Calculated properties

SiO$_{2}$ with an underlying Si$_{3}$N$_{4}$ layer, Si atom (bonded to 3 N at 1.70 to 1.74 Å and 1 Br at 2.20 Å; bonded to the added Br; 2.0 Å into the amorphous Si3N4 from the interface) at a Si dangling bond (backed by three N) with added Br (charge 0; 2.6 Å into the amorphous Si3N4 from the interface) in a stack
functional: HSE06 ΔSCF
remark: atoms' shifts narrowly missed their lab check; one small model of the interface; the frozen core made Si's shifts 12% too large in test molecules
Si 2p CLS vs. mean BE inside defect-free a-Si$_{3}$N$_{4}$: 0.47 eV

crystalline MnCl$_{2}$ (R-3m), etch reaction MnCl2(s) + 2 H(Me2amd)(g) → Mn(Me2amd)2(g) + 2 HCl(g) (Me2amd = N,N'-dimethylacetamidinate)
functional: ωB97M-V//r2SCAN+rVV10
remark: only r2SCAN+rVV10 has a lab check's verdict
ΔE$_{rxn}$ per atom removed (overall reaction): 3.51 eV

monoclinic HfO2 (P21/c), Ba on Hf's site next to interstitial Cu, charge -3
functional: r²SCAN
net Bader charge of one oxygen atom located 1.8 Å from the centre of the defect: -1.26 e
net Bader charge of one oxygen atom located 2.1 Å from the centre of the defect: -1.34 e
2-atom average of the O net atomic charge (Bader) at 2.5 Å from the defect center: -1.33 e
net Bader charge of one oxygen atom located 2.6 Å from the centre of the defect: -1.30 e
Bader charge of one Hf atom 2.7 Å from the defect center (lower value of the 2 types at that distance): 2.48 e
Bader charge on a single Hf atom at 2.7 Å from the defect centre, the higher of 2 distinct values there: 2.55 e

H_i close to the Si(001)–HfSiO$_{4}$ boundary, HfSiO$_{4}$ on the lower Si(001) face, interface 2, 7.9 Å into the Si, bonded to 2 Si for q = +1, to 1 Si for q = -1
functional: r²SCAN
remark: one site in one model; a metastable level in HSE06; the same calculation in HSE06 missed its lab check
(+1/0) charge transition level above the Si VBM: 0.53 eV
(0/-1) charge transition level above the Si VBM: 0.58 eV

aluminium oxide (Al$_{2}$O$_{3}$), PKA on the Al sublattice, corundum, CN = 6 (O), 190 atoms, 0 K, PKA direction [1 -0.1 -0.9 0.02], 42° off a PKA-to-ligand vector, impact parameter b = 0.5 Å to Al 2.8 Å ahead
functional: r2SCAN molecular dynamics
remark: this method missed its lab check in oxides; there may be one vacancy fewer
threshold displacement energy for Frenkel pair formation (not necessarily involving the struck atom): 84.8 eV

Al on Si's site near the interface of SiO2 on the polar faces of Al0.25Ga0.75N, 2.4 Å into the amorphous SiO2 from interface 1, the metal face, (0001), of Al0.25Ga0.75N against SiO2, at a site bonded to 4 O, Fermi level at the VBM of Al0.25Ga0.75N, against fcc Al and Si
functional: r²SCAN
remark: one site in one model; not checked against measurements
E$_{form}$(q = +1): 2.98 eV
E$_{form}$(q = 0): 2.30 eV
E$_{form}$(q = -1): 1.95 eV

first transition state in the aqueous cleavage of the Si-O bond of Si(CH3)(OH)2-OSi(OH)3 (a cluster model of a low-k organosilicate) by two HF, 3 further explicit waters, etchant at 1 mol/L, its parts already together, associative path; at this point: Si-F forms
functional: ωB97M-V/SMD//B3LYP-D4
Si–O(leaving group) Wiberg bond index: 0.61
intrinsic atomic orbital partial charge on the central silicon atom: 1.82 e
leaving O atom charge (IAO): -1.02 e
Wiberg index of the developing Si···F bond: 0.20

intermetallic IrAl (No. 221), titanium atom occupying an aluminum lattice site
functional: RPBE on r2SCAN geometries
remark: not checked against measurements
Ti impurity formation energy, referenced to bulk Ti and bulk Al: 0.13 eV

isolated slab with 6 metal-atom layers built from bulk ferroelectric Pca21 ZrO$_{2}$ in the (001) orientation, polar c axis, 1×2 cell, 2 OH⁻ on the P+ face and 2 H⁺ on the P− face, 1 Ba_Zr + 1 V_O per 53 Å² cell, Ba in the outermost cation layer of the P+ face
functional: PBEsol on r2SCAN+rVV10 geometries
remark: not checked against measurements; includes a lasting rearrangement of the host
dopant solution energy per Ba atom, rock-salt BaO consumed and monoclinic ZrO$_{2}$ released: -1.755 eV per Ba

clean Cu(111) surface, one impact of a neutral 25 eV Kr atom, perpendicular impact on a slab at 0 K, lateral offsets of 0.71 and 1.90 Å from two uppermost Cu atoms, depth positive below the highest host atom and negative above
functional: r2SCAN molecular dynamics
remark: one trajectory, not a mean
ΔPE at 1.3 fs: -0.04 eV
ΔPE at 9.8 fs: -0.04 eV
ΔPE at 18.4 fs: 0.13 eV
ΔPE at 27.1 fs: 1.20 eV
ΔPE at 36.3 fs: 7.73 eV
ΔPE at 40.8 fs: 11.10 eV

wurtzite GaN (P63mc), Cr on Ga's site, charge -1, spin 2, about C3v symmetry, nucleus: Ga with 4 N at 1.89 to 1.96 Å, 3.2 Å from the atom with the most spin, mean of 6 alike
functional: PBEsol on HSE06 geometries
remark: the isotropic part lacks core polarization
A$_{iso}$(⁶⁹Ga): 21.7 MHz
axial hyperfine coupling constant b of ⁶⁹Ga (with A∥ = a + 2b): -0.79 MHz

pristine Si(001)(2×1), band of the Ge-H stretch of GeH bonded to three Si (one mode per cell) at the reacting site after the step NH3(g) → NH2* + H* (at neighbouring atoms of two dimers in one row (bare Ge and bare Ge)), 2.4 nm² surface cell
functional: r2SCAN+rVV10
remark: not checked against measurements; the product may have lower forms
absolute IR intensity A per cell (E-field perpendicular to the surface): 15 km/mol

clean Mo(110) surface, C atom (in C6H18N3Ti; bonded to 3 H and N; C-N 1.46 Å; one of 5 alike) of the adsorbed product of the step Ti(NMe2)4 → Ti(NMe2)3* + NMe2*, surface coverage 0.89 nm⁻²
functional: PBEsol ΔSCF on r2SCAN+rVV10 geometries
remark: not checked against measurements; the product may have lower forms
core-level C 1s binding-energy shift (relative to C bonded to 3 H and N in gaseous Ti(NMe2)4, a mean over 8 such atoms, after adding the adsorbate-free surface's work function): -0.51 eV

bare Nb(110) surface, ordered monolayer of the carboxylic acid C5H10O2 (R-COOH → RCOO* + ½ H2, R = butyl), grafting density 3.72 molecules/nm², 2 per simulation cell
functional: r2SCAN+rVV10 on rev-vdW-DF2 geometries
remark: not checked against measurements
bare-surface work function Φ$_{0}$: 4.67 eV

fluorinated m-ZrO$_{2}$($\bar{1}$11), F areal density 18.0 × 10¹⁴ cm⁻², ligand transfer F* + SnCl4 → Cl* + SnFCl3, which hands Cl to a top Zr atom (originally bonded to 5 F and 3 O), 1.33 nm² supercell
functional: RPBE//r2SCAN+rVV10
remark: not checked against measurements; the ligand ends on another atom; the starting site has a lower form; the surface is metastable, as it has a lower form
ΔE (most strongly bound state found → separated products): -0.37 eV

BeTe (F-43m), in shear on (111) along [-1-12], other stresses relaxed
functional: RPBE
true stress in shear at 21% strain: 7.94 GPa
true stress in shear at 24.5% strain: 9.00 GPa
true stress in shear at 28% strain: 9.67 GPa
true stress in shear at 29% strain: 9.69 GPa
true stress in shear at 29.8% strain: 9.67 GPa
true stress in shear at 30.6% strain: 9.52 GPa